Within PBEsol, Cd2Ge [Fm-3m] is found to have a heat of formation of 0.10 eV atom⁻¹. Within LDA, SrP6 [Fddd] (remark: doubtful: it includes the strain energy of another functional's geometry) is found to have a heat of formation of -0.20 eV atom⁻¹. Within MACE-MPA-0 (machine-learned potential), Ca3CdO4 [Pmmm] is found to have a heat of formation of -2.63 eV atom⁻¹. Within vdW-DF2, Mg2AsCl [P4/mmm] is found to have a heat of formation of -1.11 eV atom⁻¹. Within rVV10, TiZr4S3Se7 [P3m1] is found to have a heat of formation of -1.38 eV atom⁻¹. Within r²SCAN, Hf2C [Fd-3m] is found to have a heat of formation of -0.83 eV atom⁻¹. Pd2Zn3 [R-3m] was studied in PET-MAD-S 1.6 (machine-learned potential), where its heat of formation equals -0.46 eV atom⁻¹. Within rVV10, Mo2Ga [I4/mmm] is found to have a heat of formation of -0.03 eV atom⁻¹. Within HSE06, Al3InP3Sb [Pmm2] is found to have a heat of formation of -0.49 eV atom⁻¹. Within AM05, CdHgSTe [Pmm2] (remark: doubtful: it includes the strain energy of another functional's geometry) is found to have a heat of formation of -0.33 eV atom⁻¹. Within PET-OMAD-S (machine-learned potential), AuSnBi [F-43m] is found to have a heat of formation of -0.07 eV atom⁻¹. KNaBaSn [F-43m] was studied in r²SCAN, where its heat of formation equals -0.40 eV atom⁻¹.